We ran scalar-relativistic ωB97M-V on an isolated pair of neutral I and Os atoms (lowest electronic state found, relative to the separate atoms) (remark: not checked against measurements) and found that its interaction energy at a separation of 0.4 Å is 8613.9 eV, its interaction energy at a separation of 0.45 Å is 5981.1 eV, its interaction energy at a separation of 0.5 Å is 4299.6 eV, its interaction energy at a separation of 0.6 Å is 2385.1 eV, its interaction energy at a separation of 0.7 Å is 1375.3 eV and its interaction energy at a separation of 0.8 Å is 816.8 eV. We ran ωB97X-D3(BJ) on the gas-phase reaction Ru(chd)(CO)2 + Si(NH2)4 → RuH(NHSi(NH2)3)(chd)(CO)2 (second reactant: a molecular model of an amino group; surface modeled: silicon nitride; chd: 1,3-cyclohexadiene) (remark: a species has a lower, rearranged form; the path may end in a higher isomer of the product) and found that its q_Hirshfeld(Ru) in the product is 0.37 e. When a Bᵢ center in RhAl in Pm-3m (most favorable position, B surrounded by 2 Rh and 4 Al atoms, supplied by B₂H₆ decomposition with H₂ evolution) is calculated with PBEsol on rescaled r²SCAN geometries (remark: not checked against measurements), the heat of solution without zero-point correction is 3.93 eV and the dissolution energy with r2SCAN zero-point correction is 3.62 eV. When the reaction Mo(MeCp)(CO)2(NO) → Mo(MeCp)(CO)2* + NO* (Mo(MeCp)(CO)2(NO) = dicarbonyl(methylcyclopentadienyl)(nitrosyl)molybdenum) on clean (0001) facet of Ru (A = 1.01 nm² per cell) is calculated with RPBE//r²SCAN+rVV10 (remark: r2SCAN+rVV10 missed its lab check on barriers), the activation barrier relative to the adsorbed state is 0.68 eV and the ETS relative to the separated reactants is -0.91 eV. When H₂F₃⁻-induced splitting of the B–O bond in the borosilicate glass model B(OH)₂-OSi(OH)₃ under aqueous conditions (3 additional explicit H₂O, etchant at 1 mol L⁻¹, associative reaction path) is calculated with B3LYP-D4/C-PCM (remark: this method missed its lab check), the ΔG at 25 °C from the lower to the upper of the two points defining the ωB97M-V barrier is 29.8 kJ/mol. When cleavage of iodine from surface-bound SiI₂CH₃, with SiICH₃ and I both staying adsorbed, on tetragonal MoSi₂(112) terminated by silicon is calculated with RPBE//rev-vdW-DF2 (remark: not checked against measurements), the reaction energy with each species adsorbed separately is -0.31 eV. When dissociative ionization of gaseous BO by electron impact to give B + O⁺ + 2 e⁻ is calculated with PBE0-D3(BJ)//ωB97X-D3(BJ) (remark: not checked against measurements), the 0 K thermochemical limit for the reaction is 22.16 eV. We ran rev-vdW-DF2//r²SCAN+rVV10 on InMe3 adsorbed on Si0.5Ge0.5(100)-(2×1), with one Cl on each dimer atom (coverage 0.82 per nm², reacted: split into InCH3Cl (with Cl from the surface, on Si) and C2H6 (unbound), 2 In-C bonds opened and 1 C-C bond formed) (remark: not checked against measurements; one random arrangement of the alloy; other products may be lower) and found that its energy of reactive adsorption from the gas phase, negative for exothermic adsorption is -1.72 eV. When vanadium on W's site in free-standing monolayer 2H-WTe₂ is calculated with HSE06 hybrid DFT (remark: a hybrid suits the metal reservoir poorly; a lower bound, as the guest's own compounds aren't counted; not checked against measurements), the formation energy of the neutral defect under W-rich conditions, with μ_V referenced to bcc V is -0.59 eV and the formation energy of the neutral defect under Te-rich conditions, with μ_V referenced to bcc V is -0.98 eV. We ran r²SCAN + spin-orbit coupling + Boltzmann transport with a constant relaxation time on CaPdIn in Pnma (after r2SCAN structural relaxation, unit cell with b < a < c) (remark: the same calculation in r2SCAN missed its lab check on Hall coefficients for a constant mean free path; a component's sign depends on the scattering that is assumed; so anisotropic that a polycrystal's value can lie far from the mean) and found that its low-field ordinary Hall constant at 295 K for a field applied along the a direction (positive if hole-like) is 4.96 ×10⁻¹⁰ m³/C, its ordinary Hall coefficient R0 at 295 K in a weak field parallel to b (negative for electron-like carriers) is 1.17 ×10⁻¹⁰ m³/C, its RH (ordinary, B → 0, B ∥ c, T = 295 K, negative if electron-like) is 1.65 ×10⁻¹⁰ m³/C and its ordinary RH at 295 K (low-field limit, directional average, negative if electron-like) is 2.59 ×10⁻¹⁰ m³/C. We ran r²SCAN on r²SCAN+rVV10 geometries on Si substituting for Hf at a (011)-oriented head-to-tail 90° domain wall in ferroelectric orthorhombic HfO₂ (Pca21) (b–c twin boundary via (a,c,b), defect with q = 0 at (0, 0, 0) in nonpolar parent coordinates, areal defect density 1/(74 Å²), boundary migrates with O remaining in the same cation tetrahedron) (remark: not checked against measurements) and found that its barrier to domain-wall motion in the defect-free reference, same wall area is 0.064 eV. When the removal of one surface atom as AlCl3(g) on HCl/AlN(10-10) (4.3 molecules nm⁻² adsorbed on the clean surface) (surface area of 0.93 nm² per cell) is calculated with r²SCAN+rVV10 (remark: not checked against measurements; an upper bound), the ΔE_removal at the most favorable site found, with any ligands drawn from the surface is 7.47 eV.